Q: What does r2SCAN+rVV10 with HSE06 band edges give for a cubic MgS(100)/hexagonal CdS(10-10) heterostructure?
A: The valence offset (film less substrate) is -0.160 eV and the conduction offset (film less substrate) is 1.48 eV.